Computed values

formula & space group & system & theory & remark & result \\
\hline
intermetallic Ag$_{5}$Zn$_{3}$ & P2/m & - & r2SCAN & - & N(E) within ~0.2 eV of E$_{F}$ 0.233 states/eV per atom; isotropic shear modulus μ (Hill approximation) 28.37 GPa; VRH-averaged elastic modulus E 78.00 GPa; ν$_{VRH}$ 0.375; aggregate compressional wave velocity V$_{P}$ 3.852 km/s; polycrystalline transverse sound velocity 1.725 km/s \\
intermetallic Au$_{4}$Zn$_{2}$Al & I4/mmm & +2.4% biaxial strain in the (001) plane & PBEsol & - & N(E) within ~0.2 eV of E$_{F}$ 0.298 states/eV per atom; average of the two in-plane principal stresses (tension taken as positive) 0.464 GPa \\
barium nickel silver silicide (Ba$_{2}$NiAg$_{3}$Si$_{2}$) & P3m1 & - & optB86b-vdW & - & N(E) within ~0.2 eV of E$_{F}$ 0.453 states/eV per atom \\
intermetallic Ta$_{5}$Fe & P4/mmm & - & PBEsol & - & N(E) within ~0.2 eV of E$_{F}$ 0.821 states/eV per atom; near-E$_{F}$ spin polarization 5.24 %; isotropic shear modulus μ (Hill approximation) 69.13 GPa; VRH-averaged elastic modulus E 187.5 GPa; second-order elastic constant C$_{11}$ 305.5 GPa; second-order elastic constant C$_{12}$ 186.4 GPa \\
Co3BSn & Pm-3m & +1.5% shear strain between [001] and [110] & v2-sregTM & - & N(E) within ~0.2 eV of E$_{F}$ 0.702 states/eV per atom \\
Nb$_{2}$CSe$_{2}$ & R$\bar{3}$m & +1% biaxial strain in the (0001) plane & r2SCAN+D3(BJ) & doubtful: the average over energy may be far from the value at the Fermi level itself, and can even change the other way & N(E) within ~0.2 eV of E$_{F}$ 0.230 states/eV per atom \\
intermetallic BaYPb & I4/mmm & - & WC & - & N(E) within ~0.2 eV of E$_{F}$ 0.463 states/eV per atom \\
CoNi3S4 & P-43m & - & r2SCAN & - & N(E) within ~0.2 eV of E$_{F}$ 0.585 states/eV per atom; near-E$_{F}$ spin polarization 51.67 %; maximum spin magnetic moment on a single atom 1.455 μB \\